First-principles data

Task: estimate the PBEsol result for the La_{Ta} defect in M-type GdO4Ta (C2/c, no. 15) (1 out of 4).
Answer: net μ_spin per cell 26 Bohr magnetons and maximum local spin moment 6.851 Bohr magnetons

Q: What does r2SCAN+D3(BJ) give for the Zn_{Ga} defect in α-Ga2O3 (1 out of 16)?
A: The net μ_spin per cell is 1 Bohr magnetons and the maximum local spin moment is 0.108 Bohr magnetons.

Task: estimate the r2SCAN+D4 result for the Al_{As}[0] defect (site 1 of 8) in Al3As4Ga (Cm, no. 8) (cell size N_atoms = 32) (remark: doubtful).
Answer: net μ_spin per cell 0.222 Bohr magnetons and maximum local spin moment 0.032 Bohr magnetons

Q: What does r2SCAN give for Re substituting for As in Ag3AsS4 (Pmn21) (1 in 4)?
A: The net μ_spin per cell is 2 Bohr magnetons.

Q: What does vdW-DF2 give for Cu substituting for S (site 2 of 3) in V5S8 (C2/m) (1 in 16) (remark: doubtful: the moment doesn't fit the electron count, so bands are partly filled on this k-mesh)?
A: The net μ_spin per cell is 13.29 Bohr magnetons and the maximum local spin moment is 1.620 Bohr magnetons.

Task: estimate the r2SCAN result for Li substituting for Sc in wolframite-type ScTaO4 (P2/c) (1 in 4) (remark: doubtful: the run may have ended in a false, metastable or unconverged electronic or spin state).
Answer: net μ_spin per cell 2 Bohr magnetons

Task: estimate the PBEsol+SOC result for Mo substituting for Pt in PtS (P42/mmc) (12.5% Mo) (remark: doubtful: the moment doesn't fit the electron count, so bands are partly filled on this k-mesh).
Answer: net μ_spin per cell 3.524 Bohr magnetons, maximum local spin moment 2.531 Bohr magnetons and highest atom-resolved orbital moment mL in absolute value 0.056 Bohr magnetons

Q: What does PBEsol give for the Nb_{Zn} defect in stannite Cu2SiTe4Zn (1 out of 4) (remark: doubtful: the moment doesn't fit the electron count, so bands are partly filled on this k-mesh)?
A: The net μ_spin per cell is 0.740 Bohr magnetons and the maximum local spin moment is 0.511 Bohr magnetons.

Q: What does mBEEF give for the Sr_{V} defect in t-LaO4V (1 out of 6)?
A: The net μ_spin per cell is 3 Bohr magnetons and the maximum local spin moment is 0.777 Bohr magnetons.

Task: estimate the r2SCAN-L result for the V_{Ga}[0] defect (site 1 of 2) in AlB4Ga3N8 (Cm, no. 8) (cell size N_atoms = 32) (remark: doubtful: the moment doesn't fit the electron count, so bands are partly filled on this k-mesh).
Answer: net μ_spin per cell 1.733 Bohr magnetons and maximum local spin moment 0.536 Bohr magnetons

Q: What does mBJ give for the Ta_{Al} defect in AlO3Sc perovskite (1 out of 8)?
A: The net μ_spin per cell is 2 Bohr magnetons.

Task: estimate the rev-vdW-DF2 result for the H_{i}[0] defect in BeCl3Rb (C2/m, no. 12) (cell size N_atoms = 30).
Answer: net μ_spin per cell 1 Bohr magnetons

Task: estimate the PBEsol result for the V_{Cd}[0] defect (site 1 of 4) in Cd7S5Se2 (I-4m2, no. 119) (cell size N_atoms = 28) (remark: doubtful: the moment doesn't fit the electron count, so bands are partly filled on this k-mesh).
Answer: net μ_spin per cell 0.593 Bohr magnetons and maximum local spin moment 0.123 Bohr magnetons

Task: estimate the HLE16 result for the P_{Se} defect in CsNa2SbSe4 (I-42m, no. 121) (1 out of 16).
Answer: net μ_spin per cell 0.998 Bohr magnetons and maximum local spin moment 0.466 Bohr magnetons

Task: estimate the HSE06 result for the Cr_{Cu} defect (site 1 of 2) in BiCu2La3O8 (P4mm, no. 99) (1 out of 4).
Answer: net μ_spin per cell 5 Bohr magnetons and maximum local spin moment 2.889 Bohr magnetons

Task: estimate the EV93 result for the C_{N} defect (next to 3 Ga and 1 Sc) in Ga3In2N6Sc (P3m1, no. 156) (1 out of 24).
Answer: net μ_spin per cell 0.984 Bohr magnetons and maximum local spin moment 0.328 Bohr magnetons